DFT results

Compound & Space group & System & Functional & Work function [eV] \\
\hline
YNiP & P63/mmc & (0001) surface, ending in half a plane of Y over NiP & r²SCAN & 2.63 \\
(1-20) Nb2Li6O7 surface & P-1 & Li termination above Li4Nb2O7 & r²SCAN & 1.88 \\
(01-12) Zn3RhCa2 surface & R-3m & 2 Zn termination above Ca & r²SCAN & 3.45 \\
(100) Co2FeMn surface & P4/mmm & MnFe termination above 2 Co & r²SCAN & 3.68 \\
L12 TaIr3 & Pm-3m & (100) surface, ending in 2 Ir over TaIr & r²SCAN & 4.96 \\
Cu3Nb(PO4)4 & Pm & (100) surface, ending in O over 2 O, O and P & r²SCAN & 6.50 \\
(112) IrLaAs surface & I4_1md & As termination above La & r²SCAN & 3.72 \\
(010) Re4PrSi2 surface & Cmmm & Si termination above 2 Re & r²SCAN & 4.80 \\